At the DFT (r2SCAN) level, Mo0.66Cu0.34 metallic glass (remark: a learned potential made the glass) shows a mass density of 9.645 g/cm3, a mean coordination number (MCN) of 12.6, an average bond distance of 2.766 Å and a formation energy of 0.337 eV per atom.
According to r2SCAN with HSE06's shift, amorphous silicon-nitrogen-hydrogen (52 at.% Si, 31 at.% N and 17 at.% H, density 2.499 g/cm³) (remark: a learned potential made the glass; this method failed a lab check: refractive index) has a refractive index (633 nm) of 2.821.
At the a learned potential level, amorphous silicon yttrium oxynitride (Y/(Si+Y) = 0.34, N/(N+O) = 0.39) shows a mass density of 3.656 g/cm3, a total atom concentration of 77.34 atoms/nm³ and a mean cation co-ordination number of 4.856.
According to DFT (r2SCAN), a-Zn0.54In0.31Al0.15O1.23 (remark: a learned potential made the glass) has a static dielectric constant ε_0 of 12.8.